| crystal | space group | case | theory | formation energy [eV per atom] |
|---|---|---|---|---|
| Ti₂TaC | P6₃/mmc, #194 | - | r2SCAN | -0.45 |
| 6H-perovskite Ba₃CuRu₂O₉ | Cmcm, #63 | - | r2SCAN | -2.00 |
| BaMg₂Sn | I4/mmm, #139 | - | r2SCAN | -0.28 |
| YPt₇Al₄ | I4/mmm, #139 | - | r2SCAN | -1.08 |
| InSiS | R-3m, #166 | - | r2SCAN+rVV10 | -0.34 |
| LiBa₂Sr₂AlMo₂O₁₂ | I4₁/amd, #141 | - | HSEsol | -2.74 |
| BaMnSbSe₄ | P2₁/c, #14 | - | r2SCAN | -0.97 |
| Ca₃ZrO₅ | C2/m, #12 | - | r2SCAN | -3.36 |
| Fe₅Ta₃O₁₅ | C2/c, #15 | - | r2SCAN | -2.21 |
| SbAsTe₂Se | R3m, #160 | - | r2SCAN+rVV10 | -0.11 |
| Li₂Ca₉Ni₂Pd₅N₄ | Pmm2, #25 | - | r2SCAN | -0.69 |
| ZnGeC | P1, #1 | - | r2SCAN | 0.05 |
| InAlNbTe5 | P21 | no spin | r2SCAN+rVV10 | -0.47 |
| Au2UTe6 | P4/nmm | - | r2SCAN+rVV10 | -0.29 |
| Ta₂NiH₃ | Fd-3m, #227 | - | r2SCAN | -0.08 |
| NiMoO₃ | Pm, #6 | - | r2SCAN+U | -1.64 |
| NiAl₆ | I4/mmm, #139 | no spin | r2SCAN | -0.20 |
| Na₇AgPd₄Te₈ | Pmn2₁, #31 | - | r2SCAN | -0.72 |
| Nb₃MnP₄ | P6₃/mmc, #194 | - | r2SCAN+rVV10 | -0.98 |
| SrCaFeNbO₆ | C2/c, #15 | - | r2SCANh | -2.89 |
| Ga₂SiTe₅ | Cc, #9 | - | r2SCAN+rVV10 | -0.25 |
| Cu2Cd3O5 | C2/c | - | r2SCAN+U | -1.09 |
| GaSnSbSe₅ | Pnma, #62 | - | r2SCAN+rVV10 | -0.46 |
| Co₂Be₂H | P4/mmm, #123 | - | r2SCAN | -0.04 |
| LiY | Cmcm, #63 | - | r2SCAN | 0.04 |
| SrRhAl | I4/mmm, #139 | - | r2SCAN | -0.74 |
| LaTiSbS₆ | Pmc2₁, #26 | - | r2SCAN+rVV10 | -1.22 |
| Ba₂O | P3m1, #156 | - | r2SCAN | -1.70 |
| HoIr₃ | Pm-3m, #221 | - | PBEsol | -0.43 |
| Y₂Si | P-62m, #189 | - | r2SCAN | -0.66 |
| Hf₂Ti₂Pd | I4/mmm, #139 | - | r2SCAN | -0.27 |
| HfSn₂O₆ | Pnnm, #58 | - | r2SCAN+rVV10 | -2.57 |